Relaxed structures from a DFT study of a free-standing (011) film of 8 cation layers cut from polar orthorhombic (Pca21) HfO2; polar axis c, with 3 HCl taken up on each face per 37 Å² cell

They can include metastable forms, forms that only their symmetry keeps from distorting, and reference structures, such as a clean host or a free molecule. Many lattices were held, and may come from another functional. Learned potentials proposed many of the starting structures, and made any amorphous part.

A film (6 Cl, 6 H, 16 Hf and 32 O atoms), relaxed in r2SCAN+rVV10:
60
Lattice="5.2247 0 0 0 7.1084 0 0 0 32.2" pbc="T T F"
H 3.705 2.308 7.017
O 3.061 1.77 7.504
H 2.201 2.242 7.476
Cl 0.488 3.476 7.642
Cl 0.39 6.862 7.683
H 3.537 1.728 8.729
Cl 3.338 4.72 9.482
O 4.035 1.691 9.731
Hf 0.198 0.083 10.001
O 1.426 1.713 9.979
Hf 0.276 3.372 10.104
O 0.79 5.289 10.442
Hf 2.826 1.699 11.548
O 3.978 6.933 11.508
O 1.374 0.148 11.848
O 4.428 3.006 11.826
Hf 2.394 5.441 11.834
O 1.728 3.419 11.933
O 3.734 5.161 13.376
O 3.316 1.195 13.545
O 1.134 5.397 13.501
Hf 5.023 7.054 13.489
Hf 0.104 3.588 13.593
O 0.717 1.657 13.989
O 4.027 3.369 15.155
Hf 2.44 1.793 15.341
O 1.436 3.651 15.29
Hf 2.759 5.27 15.318
O 4.494 6.503 15.381
O 1.806 6.968 15.711
O 3.779 1.517 16.932
Hf 5.085 3.488 16.999
O 1.162 1.864 17.067
Hf 0.17 0.015 17.204
O 3.358 4.783 17.182
O 0.802 5.172 17.495
O 1.569 0.057 18.792
Hf 2.808 1.69 18.817
O 4.466 3.035 18.827
O 4.101 6.884 18.916
Hf 2.399 5.262 19.016
O 1.729 3.306 19.282
O 0.97 5.354 20.532
O 3.606 1.74 20.719
Hf 0.041 3.309 20.71
O 3.717 4.855 20.707
Hf 4.86 6.877 20.829
O 0.875 1.311 21.209
O 1.592 3.465 22.073
O 3.264 6.877 22.122
Hf 2.444 1.635 22.535
Hf 2.739 4.965 22.579
O 4.072 3.215 22.722
Cl 0.649 6.216 23.314
H 4.682 3.095 23.493
O 3.497 0.988 24.392
H 3.638 0.034 24.585
Cl 1.052 2.298 24.595
Cl 3.267 5.078 24.952
H 3.1 1.381 25.183

A film (6 Cl, 6 H, 16 Hf and 32 O atoms), relaxed in r2SCAN+rVV10:
60
Lattice="5.2247 0 0 0 7.1084 0 0 0 32.7" pbc="T T F"
H 3.714 2.311 6.989
H 2.21 2.245 7.445
O 3.07 1.772 7.475
Cl 0.497 3.479 7.618
Cl 0.395 6.868 7.655
H 3.545 1.732 8.706
Cl 3.348 4.728 9.453
O 4.041 1.696 9.706
Hf 0.204 0.086 9.972
O 1.433 1.713 9.955
Hf 0.283 3.373 10.079
O 0.797 5.292 10.412
Hf 2.832 1.702 11.528
O 3.986 6.938 11.484
O 1.385 0.145 11.821
O 4.435 3.009 11.801
Hf 2.4 5.441 11.797
O 1.734 3.423 11.899
O 3.742 5.158 13.342
O 3.322 1.209 13.524
O 1.143 5.39 13.479
Hf 5.032 7.064 13.461
Hf 0.111 3.58 13.576
O 0.728 1.661 13.953
O 4.034 3.363 15.14
Hf 2.748 5.274 15.243
Hf 2.445 1.772 15.342
O 1.451 3.632 15.276
O 4.47 6.545 15.339
O 1.783 6.959 15.651
O 3.727 1.527 16.966
Hf 5.066 3.451 16.99
O 1.122 1.836 17.083
O 3.405 4.87 17.109
Hf 0.153 7.075 17.184
O 0.805 5.128 17.453
O 1.692 7.056 18.642
O 4.354 3.135 18.824
Hf 2.749 1.674 18.886
Hf 2.519 5.225 18.912
O 4.207 6.941 18.936
O 1.708 3.37 19.258
O 3.756 4.95 20.635
O 1.097 1.383 20.737
O 3.744 1.743 20.747
Hf 0.042 3.342 20.7
O 1.125 5.371 20.68
Hf 4.985 6.923 20.862
O 1.399 3.367 22.274
O 3.582 6.89 22.28
Hf 2.451 1.585 22.393
Hf 2.494 5.104 22.356
O 3.962 3.403 22.639
O 1.053 6.894 22.728
H 4.38 3.387 23.527
H 0.719 6.885 23.637
Cl 2.582 1.509 24.751
Cl 2.528 5.197 24.752
H 1.033 3.845 25.545
Cl 5.109 3.263 25.711

A film (6 Cl, 6 H, 16 Hf and 32 O atoms), relaxed in r2SCAN+rVV10:
60
Lattice="5.2247 0 0 0 7.1084 0 0 0 31.7" pbc="T T F"
H 2.386 0.899 6.999
O 3.028 1.679 6.986
H 2.385 2.457 7.001
Cl 0.722 3.523 7.11
Cl 0.732 6.931 7.117
H 3.532 1.677 7.881
Cl 3.638 5.213 8.782
O 4.225 1.673 9.295
O 1.552 1.685 9.417
Hf 0.379 0.007 9.543
Hf 0.373 3.349 9.539
O 1.057 5.229 9.829
Hf 2.974 1.676 10.948
O 4.272 3.509 11.146
O 4.268 6.938 11.139
O 1.704 0.034 11.273
O 1.699 3.322 11.299
Hf 2.61 5.237 11.265
O 3.632 1.649 12.924
O 1.091 5.246 12.87
Hf 0.045 3.455 13.015
O 3.698 5.234 13.023
Hf 0 7.009 13.038
O 0.944 1.664 13.229
Hf 2.585 1.673 14.702
O 1.581 3.508 14.726
O 4.174 3.432 14.758
Hf 2.653 5.242 14.797
O 1.574 6.959 14.804
O 4.195 7.005 14.795
O 1.028 1.726 16.53
O 3.637 1.665 16.537
Hf 5.171 3.445 16.539
O 1.025 5.173 16.597
O 3.651 5.226 16.569
Hf 0.022 7.004 16.622
O 1.657 7.017 18.104
Hf 2.584 1.68 18.272
O 4.132 3.445 18.317
Hf 2.576 5.236 18.334
O 4.196 6.976 18.398
O 1.515 3.447 18.458
O 0.925 5.376 20.025
O 0.871 1.567 20.059
Hf 0 3.484 20.068
O 3.517 1.685 20.152
O 3.583 5.146 20.223
Hf 4.862 7.015 20.368
O 1.566 3.482 21.509
Hf 2.223 1.595 21.758
Hf 2.235 5.364 21.836
O 1.054 7.019 21.912
O 3.62 7.016 22.034
Cl 4.232 3.243 22.53
H 4.252 7.074 23.307
Cl 2.02 5.172 24.203
O 4.587 0.102 24.313
H 0.246 0.576 24.321
Cl 1.919 1.688 24.261
H 3.893 0.669 24.714
